{"formula": "MoN", "sg": "Pnma", "case": "diffusion of interstitial Ar, host N pushed off its site and replaced by Ar in the relaxed initial state", "xc": "r²SCAN", "remark": "not checked against measurements; the small cell strains the interstitial, raising its energy; the barrier along one axis is at rougher settings; one hop wasn't confirmed by a DFT saddle, so a barrier may be higher", "diffusion barrier along [010] without ZPE correction [eV]": 2.21, "migration energy Em along [010] including zero-point energy [eV]": 2.21}
{"formula": "NiSi", "sg": "Pnma", "case": "P migration by the interstitial mechanism, at rest P takes a site of Si and pushes that atom out", "xc": "RPBE on rescaled r²SCAN geometries", "remark": "not checked against measurements; the lowest interstitial has a host atom off its site, which may take a high barrier to reach; in the undisturbed crystal it would dissolve less, bind to vacancies much more strongly and perhaps move faster; reaching this path from the most stable site may cost more", "diffusion barrier along [010] without ZPE correction [eV]": 1.45, "diffusion barrier along [010] with r2SCAN zero-point correction [eV]": 1.44}
{"formula": "TiSi", "sg": "Pnma", "case": "Ar migration by the interstitial mechanism", "xc": "r²SCAN", "remark": "not checked against measurements; the small cell strains the interstitial, raising its energy; the small cell strains the saddle, raising its energy; one hop wasn't confirmed by a DFT saddle, so a barrier may be higher", "diffusion barrier along [010] without ZPE correction [eV]": 1.37, "migration energy Em along [010] including zero-point energy [eV]": 1.36}